crystal, space group, method, calculated electronic band gap [eV]
C6H15Cl3N3Sc, P21/m, HSE06 hybrid DFT, 6.02
SrPt₂SnSi, P4/nmm, HSE06 hybrid DFT, 0.00
K₃Na₂OsO₆, C2/m, HSE06 hybrid DFT, 1.34
RbNp₂Br₇, Cmmm, r²SCAN+rVV10, 1.68
Ca₃HgF₈, Pm3̄m, HSE06 hybrid DFT, 5.34
AuAlSn, C2/m, HSE06 hybrid DFT, 0.00
moskvinite KNa₂YSi₆O₁₅, -, r2SCAN meta-GGA, 5.60
SrNiGe, C2/m, HSE06 hybrid DFT, 0.00
Sr₄ZnGa, P4/mmm, r²SCAN+rVV10, 0.00
YCrWO₆, P3̄1c, HSE06 hybrid DFT, 3.72
CoPd₂Cu, R3̄m, HSE06 hybrid DFT, 0.00
corkite (PbFe₃(PO₄)(SO₄)(OH)₆), -, HSE06 hybrid DFT, 3.74